- TiNiSi2 (Pmn21), (100) surface, 7.6 Å film: DFT-r2SCAN (remark: doubtful: it includes the strain energy of another functional's geometry) surface energy 1.45 J/m²
- orthorhombic magnesium silicon nitride (100), 10.6 Å film: AM05 (remark: doubtful: it includes the strain energy of another functional's geometry) surface energy 2.07 J/m²
- Zr3VO8 (Immm), (001) surface, 3.4 Å film: PET-OMat-S (machine-learned potential) surface energy 1.56 J/m²
- AlInCu2O4 (10-10) (P-3m1, trigonal), 8.0 Å film: r2SCAN+D3(BJ)-ATM (remark: doubtful: it includes the strain energy of another functional's geometry) surface energy 0.85 J/m²
- Ni3Pd (100) (Pmmn, orthorhombic), 4.1 Å film: DFT-PBEsol surface energy 1.94 J/m²
- CdSe (P63/mmc), (11-20) surface, 10.2 Å film: PET-OMat-S (machine-learned potential) surface energy 0.17 J/m²
- ZrHfN2 (11-20) (P-6m2, hexagonal), 7.9 Å film: PET-OMAD-S (machine-learned potential) surface energy 2.53 J/m²
- Cu2SnS3 (dicopper tin trisulfide) (Cc, monoclinic), (010) surface, 17.5 Å film: DFT-PBE surface energy 0.39 J/m²
- CrZr4N5 (010) (Immm, orthorhombic), 4.5 Å film: DFT-PBEsol surface energy 1.44 J/m²
- Al2GaSb2As (100) (Imm2, orthorhombic), 4.3 Å film: PET-MAD-S 1.6 (machine-learned potential) surface energy 0.53 J/m²
- RuCoAl2 (P4/mmm), (110) surface, 10.3 Å film: DFT (LDA) (remark: doubtful: it includes the strain energy of another functional's geometry) surface energy 2.58 J/m²
- MoW (100) (Cmmm, orthorhombic), 9.5 Å film: DFT-PBEsol (remark: doubtful: it includes the strain energy of another functional's geometry) surface energy 4.01 J/m²
- orthorhombic lanthanum scandium oxide (001), 11.4 Å film: MACE-MPA-0 (machine-learned potential) surface energy 1.10 J/m²
- FeB-type lanthanum monosilicide (010), 5.9 Å film: PET-MAD-S 1.6 (machine-learned potential) surface energy 1.01 J/m²
- galena (lead monosulfide) (Fm-3m, cubic), (110) surface, 12.5 Å film: DFT-PBEsol surface energy 0.40 J/m²
- NbW (Cmme), (110) surface, 9.2 Å film: DFT-r2SCAN (remark: doubtful: it includes the strain energy of another functional's geometry) surface energy 3.10 J/m²
- rocksalt lead monotelluride (110) (Fm-3m, cubic), 13.6 Å film: revPBE (remark: doubtful: it includes the strain energy of another functional's geometry) surface energy 0.15 J/m²
- rutile hafnium(IV) oxide (100), 12.0 Å film: TPSS (remark: doubtful: it includes the strain energy of another functional's geometry) surface energy 1.31 J/m²
- chalcopyrite ZnSnP2 (I-42d), (110) surface, 8.0 Å film: PET-OMAD-S (machine-learned potential) surface energy 0.80 J/m²
- cubic cadmium monosulfide (110) (F-43m, cubic), 4.2 Å film: DFT-PBEsol (remark: doubtful: it includes the strain energy of another functional's geometry) surface energy 0.36 J/m²
- TiAg2BaSe4 (010) (I222, orthorhombic), 11.2 Å film: DFT-PBE (remark: doubtful: it includes the strain energy of another functional's geometry) surface energy 0.10 J/m²
- chalcopyrite copper gallium ditelluride (110), 8.6 Å film: DFT-PBE surface energy 0.29 J/m²
- NbN (niobium(III) nitride) (I41md, tetragonal), (110) surface, 4.1 Å film: DFT-PBEsol (remark: doubtful: it includes the strain energy of another functional's geometry) surface energy 2.93 J/m²
- VTaO5 (100) (Pmn21, orthorhombic), 3.8 Å film: DFT-r2SCAN surface energy 0.60 J/m²